Calculated properties

BaPdRuSiGe (C222), 1 + 1 superlattice by PET-OMAD-S (machine-learned potential) -> bulk modulus 66 GPa
MgCd2Al (Cmcm) by PET-OMAD-S (machine-learned potential) -> bulk modulus 55 GPa
CoVS3 (P21/m) by MACE-MPA-0 (machine-learned potential) -> bulk modulus 66 GPa
monoclinic NaLiTiCrSe₄ (#10), (1+1) SL by MACE-MPA-0 (machine-learned potential) -> bulk modulus 47 GPa
ZrScAl (P3m1), 2 + 2 superlattice by MACE-MPA-0 (machine-learned potential) -> bulk modulus 81 GPa
TiNbAl2 (P4/mmm), 2 + 2 superlattice by PET-OMat-S (machine-learned potential) -> bulk modulus 126 GPa
monoclinic ZrTiCl₄Br₄ (#3), (1+1) SL by PET-MAD-S 1.6+D3(BJ) (machine-learned potential) -> bulk modulus 14 GPa
tetragonal Sc₄Hf₂TlIn (#123), (1+1) SL by PBEsol -> bulk modulus 80 GPa